* alpha-Al2O3, nearest-neighbor Cl_O–C_O pair, charge-state-specific ground-state geometry: DD-r2SCAN (remark: the supercell may bias an open shell's anisotropy; not checked against measurements) slope of the formation energy with tensile biaxial strain in the (001) plane (charge 0) -472 meV/%, slope of the formation energy with tensile strain under uniaxial stress along [100] (charge 0, minimum over orientations) -178 meV/%, slope of the formation energy with tensile strain under uniaxial stress along [100] (charge 0, maximum over orientations) -152 meV/%
* α-quartz SiO2 (P3221), Hf on Si's site next to N on O's site, in its lowest form at each charge: DD-r2SCAN (remark: the pair may not be bound; the supercell may bias an open shell's anisotropy; not checked against measurements) slope of the formation energy with tensile biaxial strain in the (001) plane (charge 0) -112 meV/%, slope of the formation energy with tensile strain under uniaxial stress along [100] (charge 0, minimum over orientations) -89 meV/%, slope of the formation energy with tensile strain under uniaxial stress along [100] (charge 0, maximum over orientations) 20 meV/%